Simulation summary

GGA-PBE run on CHf₂NTi₂ [Cmmm, #65], (010)-oriented surface, film thickness 11.4 Å finished: D(E) averaged from about 0.2 eV below to about 0.2 eV above EF = 0.817 states/eV per atom